gas-phase dissociation WCp(CO)2⁻ → WCp(CO)⁻ + CO / ωB97M-V//ωB97X-D3(BJ) (remark: not checked against measurements; a ground state's spin is unsure; spin-contaminated) / energy of dissociation at 0 K: 2.83 eV
the gas-phase dissociation AsH2I⁻ → AsHI⁻ + H / ωB97M-V//ωB97X-D3(BJ) (remark: not checked against measurements) / energy of dissociation at 0 K: 2.50 eV